First-principles data

r2SCAN predicts that V3C [Pnma] has a cell parameter a of 5.466 Å, a lattice parameter b of 6.581 Å, a c-axis lattice parameter of 4.842 Å, a mass per unit volume of 6.286 g/cc, an avg. NN distance rNN of 2.127 Å and an avg. distance from V to its 2 NNs of 2.143 Å. r2SCAN gives KAlC2O6 [R-3] a cell parameter a of 4.702 Å and a c-axis lattice parameter of 17.84 Å. r2SCAN gives Al3Ga3Y2 [R-3m] a cell parameter a of 6.191 Å and a c-axis lattice parameter of 27.89 Å. r2SCAN predicts that CoSc2Si2 [C2/m] has a cell parameter a of 9.845 Å, a lattice parameter b of 3.939 Å and a c-axis lattice parameter of 9.410 Å.